DFT results

r2SCAN meta-GGA gives Mg2Pd8In [C2/m, No. 12] an interband ε2 (0.5 eV) of 60, an interband ε2 (0.75 eV) of 49, an interband ε2 (1 eV) of 42, an interband ε2 (1.25 eV) of 30, an interband ε2 (1.5 eV) of 24 and an interband ε2 (2 eV) of 18.